DFT results

Ni(tmeda)Cl2 adsorbed on Al-terminated Ni2Al3(10-11) (tmeda: tetramethylethylenediamine) was studied in rev-vdW-DF2, where its closest Ni(ads)–Al(surf) contact equals 2.36 angstrom, its closest N(ads)–Al(surf) contact equals 2.28 angstrom, its closest Cl(ads)–Al(surf) contact equals 2.31 angstrom, its Ni–N bond length in the adsorbate equals 2.18 angstrom, its longest C-N bond length in the adsorbate equals 1.50 angstrom and its carbon–carbon bond length in the adsorbate equals 1.52 angstrom.